Calculated properties

Calculations on CdI2-type iridium ditelluride (+3% biaxial strain in the (0001) plane) with PBE+D3(BJ) yield an out-of-plane strain ε⊥ for the (0001) orientation of -2.961 %.

With PBE+D3(BJ), we obtain for Bi2SnS6 in #146 (+1% biaxial strain in the (0001) plane) an out-of-plane strain ε⊥ for the (0001) orientation of -0.600 %.

Calculations on IrPtO4 in P-3m1 (+1.6% biaxial strain in the (0001) plane) with PBE+D3(BJ) yield an out-of-plane strain ε⊥ for the (0001) orientation of -1.841 %.

Calculations on KSbN2O8 in R-3 (-3% biaxial strain in the (0001) plane) with PBE yield an out-of-plane strain ε⊥ for the (0001) orientation of 3.111 %.